Simulation summary

Within PBE, a free-standing 2D crystal of ordered W0.25Mo0.75O3 (strained -2% along both in-plane axes) is found to have a mean electron mass of 0.51 electron masses.

HfZrN2O [Cm] (+4.5% biaxial strain in the (010) plane) was studied in LDA, where its mean electron mass equals 2.43 electron masses.

Mg3Y2As4 [P-43m] was studied in LDA, where its mean electron mass equals 0.40 electron masses.

Within GLLB-SC, rhombohedral MgGeTi2O6 [R3] ((11-20) biaxial strain, ε = +3%) (remark: doubtful) is found to have a mean electron mass of 2.21 electron masses.

Within PBE, cubic Sr2HfPbO6 [Fm-3m] is found to have a mean electron mass of 0.34 electron masses.

Within LDA, rhombohedral In2Ga2AlN5 [R3m] (+3% strain along the [11-20] axis, no transverse cell relaxation) is found to have a mean electron mass of 0.26 electron masses.

tetragonal ZnPb3O4 [P4mm] (uniaxial strain ∥ [100]: +1%) was studied in PBE+D3(BJ), where its mean electron mass equals 0.44 electron masses.

rhombohedral Zn2ZrTiO6 [R3] was studied in LDA, where its mean electron mass equals 0.93 electron masses.

B2Te5 [I4/m] was studied in LAK, where its mean electron mass equals 0.45 electron masses.

rhombohedral NaAgNb2O6 [R3] was studied in WC (remark: doubtful), where its mean electron mass equals 0.78 electron masses.

tetragonal Cs2HgF4 [I4/mmm] (under an applied pressure of 2 GPa) was studied in PBEsol, where its mean electron mass equals 0.58 electron masses.

Within PBEsol, rhombohedral SrBi2TiO6 [R32] is found to have a mean electron mass of 0.84 electron masses.

rhombohedral YSc2In2N5 [R-3m] ((0001) biaxial strain, ε = +0.8%) was studied in PBEsol, where its mean electron mass equals 0.35 electron masses.

InF3 [Pm-3m] (on the lattice of ScF3) was studied in PBEsol, where its mean electron mass equals 0.43 electron masses.

monoclinic MgCd2Zn3O6 [Cm] ((100) biaxial strain, ε = +1.2%) was studied in r2SCAN, where its mean electron mass equals 0.18 electron masses.

rhombohedral LiTaN2 [R-3m] was studied in TPSS, where its mean electron mass equals 0.69 electron masses.

Within rev-vdW-DF2, trigonal CdGe2I6 [P-3m1] ((0001) biaxial strain, ε = +2%) is found to have a mean electron mass of 0.29 electron masses.

rhombohedral Li2CdZnP2 [R3m] (uniaxial strain ∥ [1-100]: -4.5%) was studied in PBE, where its mean electron mass equals 0.11 electron masses.

Within PBE+D3(BJ), trigonal ordered Cd0.5Zn0.5Se [P3m1] (uniaxial strain ∥ [0001]: +0.5%) is found to have a mean electron mass of 0.07 electron masses.

Within GLLB-SC, orthorhombic CsCu2Br3 [Cmcm] (uniaxial strain ∥ [010]: +1%) is found to have a mean electron mass of 0.41 electron masses.

tetragonal Li2TiWO6 [P4/m] was studied in WC, where its mean electron mass equals 0.48 electron masses.

triclinic ScInSiGeO7 [P1] ((001) biaxial strain, ε = -1.2%) was studied in r2SCAN+D3(BJ)-ATM, where its mean electron mass equals 0.45 electron masses.

In2GeSiO7 [C2/m] (C2/m order with 100% unlike pairs) was studied in PBE, where its mean electron mass equals 0.29 electron masses.

Within r2SCAN+D3(BJ), monoclinic ordered WS1.25Se0.75 [Pm] ((001) biaxial strain, ε = +3%) is found to have a mean electron mass of 0.42 electron masses.